Computed values

crystal	system	method	remark	result
reaction Ir(MeCp)(chd)* → Ir(MeCp)* + chd* on Ir(211)	chd: 1,3-cyclohexadiene	RPBE//rev-vdW-DF2	DFT didn't follow the whole path; an earlier saddle may be higher	transition-state energy relative to the adsorbed reactant 0.52 eV; saddle-point energy with respect to the gaseous reactant -1.43 eV
surface decomposition of MoBr3* to MoBr2* + Br* on the Si termination of tetragonal-phase MoSi2(112)	-	RPBE//rev-vdW-DF2	-	transition-state energy relative to the adsorbed reactant 0.06 eV
the reaction BBr* → B* + Br* on W(110)	-	r2SCAN+rVV10//rev-vdW-DF2	the same calculation in rev-vdW-DF2 missed its lab check	transition-state energy relative to the adsorbed reactant 0.12 eV
CH3NC(CH2)NCH2(ads) → CH3NCCH2(ads) + CH2N(ads) on NiSi2(111) with Si termination	-	r2SCAN+rVV10//rev-vdW-DF2	the same calculation in rev-vdW-DF2 missed its lab check	transition-state energy relative to the adsorbed reactant 0.99 eV
the reaction CH3CCH* → CH2CCH* + H* on Al-terminated RuAl(100)	-	r2SCAN+rVV10//rev-vdW-DF2	the same calculation in rev-vdW-DF2 missed its lab check; the program warned about an electronic state	transition-state energy relative to the adsorbed reactant 1.52 eV
the reaction BH3* → BH2* + H* on Ru(0001) precovered with 2.5 acac per nm²	1.59 nm² cell, acac: acetylacetonate	rev-vdW-DF2	this method missed its lab check on clean surfaces' barriers; the top lies below the separated reactants or products	transition-state energy relative to the adsorbed reactant 0.31 eV; activation barrier for the back reaction starting from separately adsorbed products -0.04 eV
reaction cyclo[C(CH2CH3)CH2CH2CH2CH2]* → cyclo[C(CH2CH3)CH2CH2CH2CH]* + H* on Ni/Si-terminated NiSi(010) (axes b < a < c)	-	r2SCAN+rVV10//rev-vdW-DF2	the same calculation in rev-vdW-DF2 missed its lab check	transition-state energy relative to the adsorbed reactant 1.11 eV
the reaction MoO2Cl2* → MoO2Cl* + Cl* on Mo(110) precovered with 8.0 Cl per nm²	1.12 nm² cell	RPBE//rev-vdW-DF2	the layer rearranges into a higher form than its reference, and a lower one may exist; the reactant is unbound in this method, so this means little	transition-state energy relative to the adsorbed reactant 0.44 eV
the reaction Al(C2H5)(Cp)* → Al(Cp)* + C2H5* on Al-terminated Al3Ti(110)	-	optB88-vdW//rev-vdW-DF2	the same calculation in rev-vdW-DF2 missed its lab check; the saddle has no imaginary mode on a rigid slab	transition-state energy relative to the adsorbed reactant 0.09 eV
reaction Ti(CH3CH(CH3)O)2* → Ti(CH3CH(CH3)O)(CH3C(CH3)O)* + H* on Si-terminated C49-TiSi2(021) (axes a < c < b)	-	rev-vdW-DF2	this method missed its lab check; the surface itself rearranges; the barrier may be too low, as DFT didn't follow the whole path; the saddle is mainly another motion than the bond's breaking	transition-state energy relative to the adsorbed reactant 1.15 eV
dissociation of adsorbed Mo(NH2)Cl4 into adsorbed Mo(NH2)Cl3 and Cl on Mo/N-terminated β-Mo2N(001)	-	rev-vdW-DF2	this method missed its lab check	transition-state energy relative to the adsorbed reactant 0.27 eV
O-transfer step from adsorbed PFO to the Rh(211) surface, PFO* → PF* + O*	-	rev-vdW-DF2	this method missed its lab check; the barrier may be too low, as DFT didn't follow the whole path	transition-state energy relative to the adsorbed reactant 0.77 eV
decomposition of chemisorbed or physisorbed CH2CHCH to surface-bound CHCHCH and H on Al/Ni-terminated NiAl(110)	-	r2SCAN+rVV10//rev-vdW-DF2	the same calculation in rev-vdW-DF2 missed its lab check	transition-state energy relative to the adsorbed reactant 0.66 eV
chlorine transfer from adsorbed SiCl3OC(CH3)(CHC(CH3)(O)) to the Ru/Si-terminated (110) surface of CsCl-structured RuSi (forming SiCl2OC(CH3)(CHC(CH3)(O))* + Cl*)	-	RPBE//rev-vdW-DF2	a lower, chelated state may have been missed; the reactant is unbound in this method, so this means little	transition-state energy relative to the adsorbed reactant 1.16 eV
decomposition of chemisorbed or physisorbed SiHN(CH3)2 to surface-bound SiN(CH3)2 and H on Co/Si-terminated CoSi(100)	-	optB88-vdW//rev-vdW-DF2	the same calculation in rev-vdW-DF2 missed its lab check	transition-state energy relative to the adsorbed reactant 0.38 eV
reaction Al(hfac)Cl2* → Al(hfac)Cl* + Cl* on Al-terminated θ-CuAl2(001)	hfac: hexafluoroacetylacetonate	r2SCAN+rVV10//rev-vdW-DF2	the same calculation in rev-vdW-DF2 missed its lab check	transition-state energy relative to the adsorbed reactant 0.20 eV; saddle-point energy with respect to the gaseous reactant -2.51 eV